Computed values

DFT (r2SCAN) predicts that Bi substituting for Cd in NaTlCdTe2 in C2/m (1 in 6) has a lattice parameter a of 18.20 angstrom, a length of lattice vector b of 4.936 angstrom, a unit-cell parameter c of 8.772 angstrom, an average nearest-neighbor distance at the 4-coordinate dopant site of 3.164 angstrom and a ΔV_atom/V_atom of 1.840 %.

DFT (PBEsol) gives Ta4CoRu7Al4 in P-43m a ΔEf of -0.67 eV per atom.

rMS-RPBEl gives Mg2RuIn in P63/mmc a N(E) within ~0.2 eV of EF of 0.548 states/eV per atom.

RS-DDH gives V2Si2O7 in Fd-3m a calculated maximum gap around the Fermi energy of 3.256 eV, a calculated E_LUMO − E_HOMO of 3.256 eV and a largest atomic spin magnetic moment of 1.683 μ_B.

rMS-RPBEl predicts that the (001) surface of Mg4Co in C2/c, #15 (7.8 Å thick film) has a N(E) within ~0.2 eV of EF of 0.491 states/eV per atom, a near-EF spin polarization of -2.20 % and a largest atomic spin magnetic moment of 1.208 μ_B.

DFT (PBEsol) gives the (10-10) surface of Ti3W3Al2 in R32 (6.1 Å film) a specific surface energy of 2.50 J/m2.

r2SCAN+rVV10 gives In substituting for Mo (site 4 of 4) in Mo2S3Te in Pmm2 (1 in 8) a ΔE_sub of 4.43 eV.

DFT (PBEsol) predicts that a Lu_Sc center (site 1 of 3) in Sc3Zr in C2/m, #12 (1 of 24 replaced) has a ΔE_sub of 0.08 eV.

DFT (r2SCAN) gives Ir2W2PO9 in P1 (close pair) a shortest P···P pair distance d_min of 2.176 angstrom.

DFT (r2SCAN) predicts that Fe substituting for Co in WMoIr3Co3 in P-6m2 (1 in 9) has a ΔE_sub of 0.34 eV.

DFT (PBEsol) predicts that a neutral O vacancy (site 3 of 3) in NaSrTa2O6 in Cmmm (30-atom cell, from the pure elements) (remark: doubtful: a label or description may not fit the structure that was computed) has a formation energy E_f of 6.59 eV.

DFT (PBEsol) predicts that a La_Sr center in Ba3SrPt in R-3m, #166 (1 of 7 replaced) has a lattice parameter a of 8.755 angstrom, a unit-cell parameter c of 10.71 angstrom, an average nearest-neighbor distance at the 12-coordinate dopant site of 4.309 angstrom and a ΔV_atom/V_atom of -0.790 %.

hybrid DFT (HSE06) gives a Sn_As center in Al6N3P2As in Pm, #6 (1 of 4 replaced) a calculated maximum gap around the Fermi energy of 0.427 eV and a calculated E_LUMO − E_HOMO of 0.000 eV.

DFT (LDA) gives a Ge_Ga center in ordered In0.75Ga0.25Sb in P-4m2, #115 (1 of 4 replaced) (remark: doubtful) a M_tot per cell of 0.145 μ_B and a largest atomic spin magnetic moment of 0.022 μ_B.

mBEEF gives the (010) surface of Li2TlCl3 in Immm, #71 (7.7 Å thick film) an electron affinity χ of 2.98 eV.

DFT (PBEsol) predicts that the (100) surface of RhCo2Ni in I4/mmm, #139 (7.1 Å thick film) has a specific surface energy of 2.72 J/m2.

DFT (r2SCAN) predicts that the (100) surface of Zr2TaGe2 in P4/mbm, #127 (6.9 Å thick film) has a specific surface energy of 2.46 J/m2.

DFT (r2SCAN) gives a Cl_Se center (next to 1 Be) in MgBeSe2 in Cm, #8 (1 of 24 replaced) a M_tot per cell of 1 μ_B and a largest atomic spin magnetic moment of 0.192 μ_B.

PET-MAD-S 1.6 (machine-learned potential) gives the (100) surface of Li2RaSiS4 in I-42m, #121 (13.2 Å thick film) a specific surface energy of 0.48 J/m2.

DFT (r2SCAN) predicts that the (110) surface of Sc2PdAg in P4/mmm (9.4 Å film) has a mean nearest-neighbor separation of 2.765 angstrom, a distance between the top and bottom atomic planes of the slab of 7.119 angstrom and a shortest interatomic distance of 2.672 angstrom.

DFT (r2SCAN) predicts that Ga7N3SbAs3 in R3, #146 (remark: doubtful) has a harmonic mean of the directional hole effective masses of 0.774 m₀.

DFT (PBEsol) predicts that the (010) surface of MnFeS3 in P2_1/m, #11 (8.1 Å thick film) (remark: doubtful) has a specific surface energy of 0.69 J/m2.

hybrid DFT (HSE06) predicts that Si7C5 in Pm, #6 has a N(E) within ~0.4 eV of EF of 0.123 states/eV per atom.

DFT (PBEsol) gives Pd6Ga8Al in R-3, #148 a N(E) within ~0.4 eV of EF of 0.263 states/eV per atom, a VRH shear modulus G of 42.21 GPa, an isotropic Young's modulus in the Voigt–Reuss–Hill (VRH) scheme of 113.7 GPa, an elastic constant C11 of 175.2 GPa, an elastic constant C12 of 87.41 GPa and an elastic constant C13 of 91.76 GPa.

DFT (PBEsol) gives Mg2Y3Au3In in Amm2, #38 a bulk modulus B of 84 GPa.

DFT (r2SCAN) predicts that a Ni_In center in cubic InN (doped with 12.5% nickel) has a lattice parameter a of 4.934 angstrom, an average nearest-neighbor distance at the 4-coordinate dopant site of 2.001 angstrom and a ΔV_atom/V_atom of -3.882 %.

hybrid DFT (HSE06) predicts that a Si_As center (next to 3 Ir and 6 Zr) in ZrIrAs in P31m, #157 (1 of 9 replaced) has a ΔE_sub of -0.63 eV.

r2SCAN+SOC predicts that a neutral Ag-on-Cu antisite (site 3 of 3) in AgCu7 in Cmmm (32-atom cell) has a N(E) within ~0.4 eV of EF of 0.277 states/eV per atom.

WC gives the (101) surface of Ti2Ge in I4/mcm, #140 (15.6 Å thick film) a N(E) within ~0.2 eV of EF of 0.759 states/eV per atom.

PET-MAD-S 1.6 (machine-learned potential) gives LiPoO2Br in P2_1/m, #11 a frequency of the lowest Γ-point optical mode (negative values denote imaginary frequencies) of 67.34 cm⁻¹.

DFT (r2SCAN) gives the (010) surface of HfIn2 in Cmmm, #65 (20.2 Å thick film) a WF of 3.92 eV.

vdW-DF2 gives the (010) surface of Hf2TiN in Immm, #71 (8.1 Å thick film) a WF of 3.08 eV.